First-principles data

crystal & symmetry & system & theory & remark & result \\
\hline
a-SiO$_2$ with 2.1 OSiMe3/nm² and 2.1 OH/nm² & - & etch step (*O)3Si(OH) + HF(g) + H2O(g) → (*O)3SiF + H2O(g) + H2O(g) (HF replacing OH, with H2O as the proton's relay), reaction site: Si, initial bonds to O: 1.60, 1.61, 1.62 and 1.65 Å, bond broken: 1.62 Å, cell area: 1.45 nm² & r2SCAN+rVV10 & one patch of a glass that a learned potential made; one site of one small amorphous model & ZPE correction to the activation energy from the adsorbed state 0.00 eV; ZPE correction to E$_{TS}$ (referenced to the separated reactants) 0.20 eV; ZPE contribution to E$_{coads}$ of both molecules before reaction 0.20 eV; change in zero-point energy from isolated reactants to isolated products 0.01 eV \\
an extra Rh atom in densified amorphous SiO2 & - & charge +1, mean over cells' lowest sites & r2SCAN & the glass is a bond-switching model & Bader effective charge of Rh, positive for electron loss 0.73 e; total spin moment of the cell 2 μ_B \\
amorphous indium gallium oxide with an atomic In:Ga ratio of 1:5 & - & O atom (bonded to 1 In and 2 Ga; 3.54 Å from the defect) at interstitial H (charge +1; as a hydroxyl; nearest metals Ga at 2.4 Å, Ga at 2.6 Å, Ga at 2.9 Å, Ga at 2.9 Å and In at 3.1 Å) & HSE06 on r2SCAN geometries & such values missed their lab check; a learned potential made the glass; includes a lasting rearrangement of the glass & ¹⁷O quadrupole coupling C_Q (eQV_zz/h) 2.39 MHz \\
gaseous Ir(acac)(NH2)2(cod) & - & acac: acetylacetonate, cod: 1,5-cyclooctadiene & ωB97X-D3(BJ) & - & permanent electric dipole moment (μ) 4.45 D \\
bare In$_{0.5}$Ga$_{0.5}$As(110) surface & - & Cl atom (bonded to Cl, and to Ga of the surface) of intact adsorbed Cl2, areal coverage of 0.69 per square nanometer & PBEsol ΔSCF on r2SCAN+rVV10 geometries & its lab check passed, but had no case like this; the alloy is an ordered stand-in; at best metastable, as a reacted form is lower; less sure, as electrons probably drifted into a level that the hole pulls down & BE(Cl 2p3/2) relative to E$_{vac}$ of the surface prior to adsorption (single-line experimental calibration) 203.74 eV \\
single C atom inserted into amorphous Ti$_{35}$Al$_{15}$N$_{50}$ & - & in one cell, at the highest saddle of the easiest endless path, with nearby atoms N 1.41, N 1.41, Ti 2.08, Ti 2.24, Ti 2.51 Å away & r2SCAN & a learned potential made the glass & Bader charge Q$_B$ of carbon 0.20 e; rough estimate of the partial volume of carbon 3.8 Å3; largest displacement magnitude among host atoms (on N) 1.08 Å \\
the reaction SiH2OC(CF3)(CHC(CF3)(O))* → hfac* + SiH2* on Ir(100) & - & hfac: hexafluoroacetylacetonate & optB88-vdW//rev-vdW-DF2 & not checked against measurements & energy change of the surface reaction, each species adsorbed on its own -0.12 eV \\
AlH$_2$ + NiCl$_2$ → AlH$_2$Cl + NiCl reaction with all species adsorbed on Al-terminated Ni$_2$Al$_3$(10$\bar{1}$1) & - & - & harmonic transition-state theory on RPBE//rev-vdW-DF2 & - & 200 °C forward rate constant per site at unit coverages, log10(k/s⁻¹) 4.1; 300 °C forward rate constant per site at unit coverages, log10(k/s⁻¹) 5.6; 400 °C forward rate constant per site at unit coverages, log10(k/s⁻¹) 6.7; 300 °C reverse rate constant per site at unit coverages, log10(k/s⁻¹) 4.0 \\
m-HfO$_2$($\bar{1}$11) surface with mixed hydroxylation, 2.3 bridging and 2.3 terminal OH per nm² & - & reaction O-H* + Cu(hfac)2 → O-Cu(hfac)* + Hhfac (first ligand exchange), 1.31 nm² simulation cell & HSE06-D3(BJ)//r2SCAN+rVV10 & r2SCAN+rVV10 missed its lab check on barriers; a higher saddle may lie on the way; a lower path may exist & surface reaction barrier from the adsorbed reactant, E$_{act}$ 1.12 eV; transition state energy with respect to the isolated reactants -1.38 eV; barrier for the back reaction out of an intermediate 0.36 eV; E$_a$,overall incl. desorption (largest energy increase from any state to a later one) 2.11 eV \\
β-phase Si$_3$N$_4$ (0001) surface functionalized with NH$_2$ at 6.0 groups/nm² and NH at 6.0 groups/nm² & - & etch step (*N)2(*NH)Si(OH) + H2O(g) + NH3(g) → (*N)2Si(OH)2···*NH2 + NH3(g) (H2O adding across the Si-N back bond (to *NH), with NH3 as the proton's relay), lateral cell size: 1.50 nm² & HSE06-D3(BJ)//r2SCAN+rVV10 with a ωB97M-V cluster correction & not checked against measurements; a better way to the gas may need less & energy required to desorb the volatile reaction product 0.44 eV \\
In-site Fe near the a-HfO$_2$/a-In$_3$GaZn$_2$O$_8$ interface & - & z = 0.7 Å into a-In$_3$GaZn$_2$O$_8$ (z = 0 at interface 2), bonding neighbors: 6 O & TASK & one site in one model; one charge is only metastable; the glass itself may hold the carrier & defect level (0/-1) above E$_V$ of a-In$_3$GaZn$_2$O$_8$ 2.37 eV \\
amorphous InGaZn$_4$O$_7$ capped with amorphous HfO$_2$ & - & Hf atom (bonded to 7 O at 2.01 to 2.71 Å; 2.7 Å from the defect's centre; 3.9 Å into the amorphous HfO2 from the interface) at interstitial H (charge +1; 1.8 Å into the amorphous HfO2 from the interface) in a stack & PBEsol ΔSCF on HSE06 geometries & atoms' shifts narrowly missed their lab check; one small model of the interface; the frozen core made Hf's shifts 21% too large in test molecules & Hf 4f binding energy shift relative to the average inside the defect-free amorphous HfO$_2$ 0.51 eV; initial-state term of the Hf 4f XPS chemical shift, measured from the mean peak position within the amorphous HfO$_2$ layer of the model without the defect 0.54 eV; Hf 4f binding energy shift arising from final-state effects, relative to the average line inside the amorphous HfO$_2$ in the absence of the defect -0.03 eV \\
V2N & P-31m & Y migration by the vacancy mechanism, on V's site, paired with a vacancy of V, rich limits set by the pure elements or spontaneous vacancies, ignoring other compounds & PBEsol on r2SCAN geometries & the same calculation in r2SCAN missed its lab check; diffusion in real samples may be far faster & Q with thermal equilibrium vacancies (V-rich limit) 5.22 eV; Q with thermal equilibrium vacancies (N-rich limit) 3.54 eV \\
the reaction BI3* → BI2* + I* on Mo(321) & - & - & harmonic transition-state theory on optB88-vdW//rev-vdW-DF2 & the same calculation in rev-vdW-DF2 missed its lab check on barriers; an adsorbate has partly split; the saddle is mainly another motion than the bond's breaking; a reactant or product has no intact minimum; further bonds break past the saddle & log₁₀ of the forward rate constant k$_f$ (s⁻¹) at 200 °C 10.6; log₁₀ of the forward rate constant k$_f$ (s⁻¹) at 300 °C 11.0; log₁₀ of the forward rate constant k$_f$ (s⁻¹) at 400 °C 11.2 \\
GaN(10-10), with one OH on each top Ga and one H on each top N, after adsorbing 8.1 HF per nm² & - & 0.99 nm² cell & r2SCAN+rVV10 & a rebuilt layer, which a real surface needn't reach; from a provisional projection & mean ICOHP per H–N bond, added H with 1 N neighbours -8.69 eV; mean hydrogen–nitrogen bond order (ICOBI) for added hydrogen bound to 1 N 0.81 \\
bare θ-TaN(0001), ending in Ta & - & surface Ta atom (bonded to 3 N, and to O of the adsorbate; level with the adsorbate-free surface's top heavy atom; one of 6 alike) beside reacted RuO4 (split into Ru (on Ta) and 4 × O (on Ta)), areal coverage of 1.12 per square nanometer & RPBE ΔSCF on r2SCAN+rVV10 geometries & its lab check passed, but had no case like this; the surface is metastable, as it has a lower form; other products may be lower & Ta 4f7/2 binding energy shift relative to the substrate peak -0.39 eV \\
fluorinated monoclinic ZrO2(001), with 7.5 bridging F per nm², after replacing 0.9 O per nm² by 2 F each & - & removal of one surface atom as ZrF4(g), 1.07 nm² cell & HSE06//r2SCAN+rVV10 & not checked against measurements; a rebuilt layer, which a real surface needn't reach; an upper bound & energy of removal at the most favourable site found, using surface ligands where any are needed 3.79 eV \\
the first intermediate in the aqueous cleavage of the Si-O bond of Si(OH)F2-OSi(OH)3 (a cluster model of SiO2) by two HF & - & 3 further explicit waters, etchant at 1 mol/L, its parts already together, associative path; at this point: adduct & ωB97M-V/SMD//B3LYP-D4 & - & Si-O WBO (bond to leaving group) 0.67; charge of the central Si in Knizia's intrinsic atomic orbital scheme 2.01 e; partial charge on the leaving oxygen from intrinsic atomic orbital analysis -1.02 e \\
polar tetragonal (P4mm) KNbO$_3$(001) slab between the (001) faces of two short-circuited gold electrodes & - & film of 16 cation layers, bottom termination NbO$_2$, top termination KO, face-centred cubic Au electrodes matched to the film lattice, ideal abrupt interfaces, single-domain, P directed away from the bottom interface & PBEsol with a finer k-mesh on r2SCAN+rVV10 geometries & the same calculation in HSE06 missed its lab check; sensitive to the k-mesh; a band edge is near the Fermi level in r2SCAN+rVV10, so carriers may spill into the film & electron barrier Φ$_e$ at the interface with negative bound polarization charge 0.14 eV; electron barrier height for polarization directed toward the interface 1.20 eV; φ$_{Bp}$ at the interface where P points from the electrode into the film 1.42 eV; hole injection barrier at the electrode to which the polarization points 0.35 eV \\
orthorhombic TiSi$_2$ (titanium disilicide) & #63 & diffusion of interstitial I, stable configuration: substitutional I on the Si sublattice plus the ejected Si atom & r2SCAN & not checked against measurements; the lowest interstitial has a host atom off its site, which may take a high barrier to reach; the small cell strains the interstitial, raising its energy; the small cell strains the saddle, raising its energy; a lower path may have been missed; reaching this path from the most stable site may cost more & migration barrier for 3D diffusion without ZPE correction 3.32 eV; ZPE-corrected migration barrier for 3D diffusion 3.32 eV \\
NiAl (CsCl prototype), Σ3 (111)[1$\bar{1}$0] symmetric tilt grain boundary, Ta on Al site & - & Γ = 1/0.57 atoms/nm² & PBEsol & not checked against measurements; the fracture surfaces are metastable & solute-induced change in the work of separation per solute atom in the Rice-Wang model, lowest-energy site on either fracture surface (negative = embrittling) 0.10 eV \\
surface reaction HCOOH* → COOH* + H* over Ru(10$\bar{1}$5) in the presence of 1.8 adsorbed acac groups per nm² & - & 1.69 nm² cell, acac: acetylacetonate & optB88-vdW//rev-vdW-DF2 & the same calculation in rev-vdW-DF2 missed its lab check on clean surfaces' barriers; the saddle is mainly another motion than the bond's breaking & barrier height from the adsorbed reactant to the transition state 0.21 eV; reverse activation energy relative to the separately adsorbed products 0.84 eV \\
hexagonal Ti$_2$AlN & #194 & Ta diffusion by exchange with a vacancy, substitutional on the Al site, paired with V_Al & RPBE on r2SCAN geometries & not checked against measurements; activation energies built on it missed their lab check & in-plane migration barrier, (001) plane 0.86 eV; peak energy of the highest impurity–vacancy exchange step, measured from the most strongly bound impurity–vacancy pair 0.86 eV \\
amorphous In-Ga-Zn oxide (In:Ga:Zn = 2:3:1) & - & O atom (bonded to 3 Ga; 3.05 Å from the defect) at an O vacancy with one H 2.9 Å away (charge -1; as H on metal; the missing O was bonded to 1 In and 2 Ga; the metals nearest to the vacant site are Ga at 1.4 Å, Ga at 1.6 Å, In at 2.2 Å, Ga at 2.8 Å and Ga at 3.5 Å) & r2SCAN & such values missed their lab check; a learned potential made the glass; metals trap two of the electrons, and in HSE06 such forms are almost never as stable as charge +1 & ¹⁷O quadrupole coupling C_Q (eQV_zz/h) 4.51 MHz; η$_Q$ 0.82 \\